cubic La₄Ni₃PtBi₄ (space group P4̄3m, cubic) by HISS+SOC → energy relative to the composition-weighted average of LaNiBi and LaPtBi in their F4̄3m forms 7.667 meV per atom